Computed values

r2SCAN+rVV10 gives an inhibitor layer of (dimethylamino)trimethylsilane (bound by SiMe3(NMe2) → SiC5H14N* + ½ H2) on clean Ru(10-10) surface (0.92 nm² supercell, coverage of 1.1 molecules/nm²) a mean C-Ru bond length to the surface of 2.29 angstrom, a mean N-Ru bond length to the surface of 2.20 angstrom, a mean charge of a molecule's largest adsorbed fragment from Bader analysis of -0.33 e and a shift in the slab cell's dipole moment on inhibitor coverage, relative to the uninhibited surface (positive end towards vacuum counted as positive) of 0.77 e Å.